Calculated properties

MEAM (force field) run on Fe2CoNi9 in P4/mmm, No. 123 (remark: without LO-TO splitting) finished: highest zone-center phonon = 308 cm⁻¹